Ni7Al3 (space group C2/m) by MACE-MPA-0 (machine-learned potential) (remark: without LO-TO splitting) → highest phonon wavenumber at q = 0 (without LO–TO splitting) 332 cm^-1
MgHg2ZnTe4 (space group R3m) by DFT-HSE06 → computed widest band gap in the vicinity of the Fermi level 0.741 eV, computed occupied-unoccupied gap 0.741 eV
Ag4TaNb3O12 (space group Im-3m) by SevenNet-l3i5 (machine-learned potential) → shear modulus (VRH average) 76.34 GPa, E_Hill 202.8 GPa, highest Γ-point phonon frequency of the simulation cell 864.0 cm^-1, νH 0.328, polycrystalline longitudinal sound velocity 6.559 km s⁻¹, transverse elastic wave velocity in the polycrystal 3.316 km s⁻¹
Mg3Zn2Sn (space group P4/mmm) by DFT-r2SCAN → E_f -0.05 eV per atom
Ti3C2Si MAX phase, substitutional La impurity at the Ti site (La_Ti) (6-fold site), 5.56% La doping by DFT-r2SCAN → electronic density of states near the Fermi level (within about 0.4 eV) 0.311 states/eV per atom
Ag2TlAsS4 (space group I222), (010) facet, 6.8 Å slab by DFT-r2SCAN → γ_surf 0.19 J m⁻²
Zr4GaC2 (space group Cmcm), Hf substituting for Zr (4-fold site), 1 in 24 by DFT-r2SCAN → substitution energy 0.13 eV
Hf2AgZn2 (space group P4/mbm), (100) facet, 10.0 Å slab by DFT-r2SCAN → vacuum work function 3.71 eV
TiIr5 (space group Cmmm), (010) facet, 11.6 Å slab by DFT-r2SCAN → vacuum work function 5.01 eV
SrCrF6 (space group R-3m), (11-20) surface, 10.7 Å film by MS0 → largest atomic spin magnetic moment 1.871 μB
Ca3Ag2Zn (space group C2/m) by DFT-r2SCAN → electronic density of states near the Fermi level (within about 0.4 eV) 0.680 states/eV per atom
Sb4Se4TeS (space group C2/m) by r2SCAN+D3(BJ) → average distance between Te and its 6 nearest neighbours 3.074 Å, average distance between S and its 6 nearest neighbours 2.965 Å
ZrRhCuSi2 (space group I-4m2), substitutional Zn impurity at the Cu site (Zn_Cu), 1 out of 5 by PBEsol+DMFT → maximum long-time d-shell magnetic moment in the paramagnetic phase 0.052 μB, instantaneous d-shell moment (maximum over sites) 1.131 μB
Sr3RhN3 (space group P63/m), neutral Sr interstitial, 28-atom cell, from the pure elements by TM (remark: doubtful: it includes the strain energy of another functional's geometry) → defect formation energy 1.43 eV
Sc4Nb6Ge5As (space group Amm2), distant dopant pair by DFT-HSE06 → electronic density of states near the Fermi level (within about 0.4 eV) 0.400 states/eV per atom
Sc5S2 (space group C2/c), (001) facet, 15.5 Å slab by DFT-r2SCAN → vacuum work function 3.37 eV
TiTa2Ge2 (space group P4/mbm), (100) facet, 6.7 Å slab by DFT-HSE06 → computed energy gap 0.00 eV
CoNi2Cu (space group P4/mmm), Au substituting for Cu, 1 in 8 by DFT-PBEsol → electronic density of states near the Fermi level (within about 0.4 eV) 0.994 states/eV per atom, spin polarization near the Fermi level -55.44 %, total spin moment ms of the cell 21.84 μB, largest atomic spin magnetic moment 1.725 μB
TlHfSe2Cl (space group P2_1/m), (001) facet, 8.5 Å slab by DFT-PBEsol → computed direct gap Eg,dir 1.038 eV
Cd5S3Te2 (space group R3m) by Stillinger-Weber (force field) → average volume per atom 28.2 Å3/atom
scheelite-type scandium vanadate, substitutional Cd impurity at the vanadium site (Cd_V), 1 out of 4 by DFT (LDA) → total spin moment ms of the cell 1 μB, largest atomic spin magnetic moment 0.700 μB
RhAuCu2 (space group P4/mmm), neutral vacancy on the Au sublattice (V_Au), 32 atoms per supercell, pure elements as reference by SG4 (remark: doubtful: it includes the strain energy of another functional's geometry) → defect formation energy 1.51 eV
SbSe2 (space group C2/m) by r2SCAN+D3(BJ) → computed energy gap 0.89 eV
hexagonal WSi2 (space group P6222), Cr substituting for W, 1 in 9 by DFT-r2SCAN → substitution energy 0.14 eV
MnFe2Co2Ni7 (space group P4/mmm), substitutional Ga impurity at the Fe site (Ga_Fe), 1 out of 8 by DFT-PBEsol → unit cell dimension a 3.479 Å, unit cell dimension c 10.59 Å, doped-site bond distance d_avg, averaged over the 12 nearest neighbours 2.491 Å, lattice volume change on a per-atom basis 0.190 %
NbAs2 (niobium diarsenide) (space group C2/m), substitutional vanadium impurity at the Nb site, 1 out of 16 by MS1 (remark: doubtful: it includes the strain energy of another functional's geometry) → substitution energy 0.57 eV
Pd3Se2 (space group R32), (0001) facet, 13.0 Å slab by DFT-HSE06 → computed energy gap 0.00 eV
NbW2Mo2S10 (space group Cm), 2D form, 1L nanosheet by rVV10 → E_f -0.89 eV per atom
SrZnGa (space group P6_3/mmc), (11-20) facet, 6.8 Å slab by DFT-PBEsol (remark: doubtful) → electronic density of states near the Fermi level (within about 0.2 eV) 0.916 states/eV per atom
SiSe (silicon monoselenide) (space group Cmc2_1) by rVV10 → average volume per atom 24.8 Å3/atom
Ti2ZnN (space group P63/mmc), Pd substituting for Zn, 1 in 8 by DFT-PBEsol → electronic density of states near the Fermi level (within about 0.4 eV) 0.587 states/eV per atom
Mg2Cd4S3Se3 (space group P2/m), substitutional As impurity at the Se site (As_Se) (next to 2 Cd and 4 Mg), 1 out of 6 by DFT-r2SCAN → unit cell dimension a 6.701 Å, unit-cell parameter b 3.897 Å, unit cell dimension c 9.593 Å, doped-site bond distance d_avg, averaged over the 6 nearest neighbours 2.704 Å, lattice volume change on a per-atom basis -0.067 %